Calculations on the point defect Se_{O} (site 2 of 3) in HgZn3O4 in Pmn21 (1 out of 16) with r²SCAN+D3(BJ) yield an energy of substitution of 1.9 eV.

Calculations on Zr substituting for Sc in Sc2MoGa5 in I4mm (1 in 8) with N12 (remark: doubtful: it includes the strain energy of another functional's geometry) yield an energy of substitution of 0.1 eV.

With r2SCAN, we obtain for the point defect Ag_{Pd} in FeSi-type PdAl (1 out of 16) (remark: doubtful) an energy of substitution of 1.4 eV.

With r²SCAN+D3(BJ), we obtain for the point defect Bi_{Sn} (site 2 of 4) in TaSn4S6Se4 in P3m1 (1 out of 12) an energy of substitution of 1.4 eV.

Calculations on W substituting for Cu in stannite Cu2ZnGeS4 in I-42m (1 in 8) with r²SCAN+D3(BJ)-ATM (remark: doubtful: a missing or small moment may come from starting with too little spin, or none) yield an energy of substitution of 3.5 eV.

With vdW-DF-cx, we obtain for the point defect P_{O} (4-fold site) in perovskite YGaO3 in Pnma (1 out of 24) (remark: doubtful: it includes the strain energy of another functional's geometry) an energy of substitution of 7.9 eV.

With SevenNet-l3i5 (machine-learned potential), we obtain for the point defect Lu_{Y} (next to 3 S and 3 Se) in Y8CSe3S4 in R-3m (1 out of 16) an energy of substitution of 0.2 eV.

With PBEsol, we obtain for the point defect O_{N} in La9In3N2 in P-3m1 (1 out of 4) an energy of substitution of -2.6 eV.

Calculations on the point defect In_{Ge} in VCo6Ge in P4/mmm (1 out of 4) with r2SCAN (remark: doubtful) yield an energy of substitution of 0.8 eV.

Calculations on the point defect Be_{Ga} (site 2 of 3) in InGa6As7 in Imm2 (1 out of 12) with HSE06 (remark: doubtful: it includes the strain energy of another functional's geometry) yield an energy of substitution of 1.1 eV.

Calculations on the point defect Te_{P} in CuPS in Pnma (1 out of 8) with PET-OMat-S (machine-learned potential) yield an energy of substitution of 1.4 eV.

Calculations on the point defect Sn_{P} (site 2 of 6) in WMo3P6As2 in Cm (1 out of 18) with PET-OMAD-S (machine-learned potential) yield an energy of substitution of 2.0 eV.

Calculations on the point defect Ge_{Ga} in chalcopyrite CuGaTe2 in I-42d (1 out of 8) with SOGGA11 yield an energy of substitution of 1.3 eV.

With MACE-MPA-0 (machine-learned potential), we obtain for Al substituting for Co (next to 6 Co, 3 Cu and 3 Ni) in Co4NiCu in R3 (1 in 16) an energy of substitution of -1.1 eV.

With HSE06, we obtain for Sc substituting for V in Y2V2O7 in Fd-3m (1 in 8) (remark: doubtful: it includes the strain energy of another functional's geometry) an energy of substitution of -1.0 eV.

With HSE06, we obtain for the point defect Cd_{Sn} (next to 2 Ag, 1 Au and 3 Pd) in Pd3Au2AgSn6 in C2/m (1 out of 18) an energy of substitution of 0.2 eV.

With r2SCAN, we obtain for the point defect Mn_{Fe} (next to 3 Fe and 5 Si) in Fe11Si5 in Pm-3m (1 out of 22) (remark: doubtful: it includes the strain energy of another functional's geometry) an energy of substitution of 0.2 eV.

With HSE06, we obtain for the point defect Sr_{K} (next to 4 F and 2 H) in K2HF in P4/mmm (1 out of 16) (remark: doubtful: it includes the strain energy of another functional's geometry) an energy of substitution of 1.1 eV.

With rev-vdW-DF2, we obtain for the point defect Ga_{Ge} in Hf2Ge in I4/mcm (1 out of 8) (remark: doubtful: it includes the strain energy of another functional's geometry) an energy of substitution of 0.5 eV.

Calculations on the point defect Sn_{Bi} in LaBiAl2O6 in R32 (1 out of 4) with PET-OMat-S (machine-learned potential) yield an energy of substitution of 0.5 eV.

With SevenNet-0 (machine-learned potential), we obtain for the point defect Hf_{Nb} in Ta2NbMo5 in I4/mmm (1 out of 4) an energy of substitution of 0.1 eV.

Calculations on the point defect Sb_{Si} (5-fold site) in ZrNi2Si3 in C2/m (1 out of 24) with r2SCAN yield an energy of substitution of 1.3 eV.

With HSE06, we obtain for the point defect Ta_{Ti} (site 1 of 7) in Ti13Nb3 in Amm2 (1 out of 26) an energy of substitution of 0.1 eV.

With PET-OMat-S+D3(BJ) (machine-learned potential), we obtain for the point defect Hf_{Al} in monoclinic AlNbO4 in C2/m (1 out of 6) an energy of substitution of -1.1 eV.

Calculations on Cd substituting for In in InGa3P3Sb in Pm (1 in 4) with r2SCAN (remark: doubtful) yield an energy of substitution of 0.7 eV.

Calculations on the point defect Ga_{Si} (3-fold site) in LaPtSi2 in C2/c (1 out of 16) with r2SCAN yield an energy of substitution of 0.1 eV.

With LDA, we obtain for the point defect Si_{In} (site 1 of 3) in In3Ga3B2As8 in Pm (1 out of 6) (remark: doubtful: it includes the strain energy of another functional's geometry) an energy of substitution of 0.7 eV.

With r2SCAN, we obtain for Mn substituting for Pt in RhPtNiGa in F-43m (1 in 8) an energy of substitution of -0.4 eV.

Calculations on the point defect Lu_{Pt} in Cr3Si-type Nb3Pt (1 out of 8) with r²SCAN+D3(BJ)-ATM yield an energy of substitution of 3.0 eV.

With PET-OMat-S (machine-learned potential), we obtain for Se substituting for Sb (next to 3 Ca, 1 Hf and 2 Zr) in Ca2HfZrSb4 in P2/m (1 in 16) an energy of substitution of -1.4 eV.

Calculations on the point defect Nb_{Hf} (site 1 of 2) in HfSnS4 in P3m1 (1 out of 6) with r²SCAN+D3(BJ) yield an energy of substitution of 2.5 eV.

Calculations on the point defect Ge_{Sb} (site 5 of 6) in InGaSb2 in Pm (1 out of 12) with PET-OMat-S+D3(BJ) (machine-learned potential) yield an energy of substitution of 0.4 eV.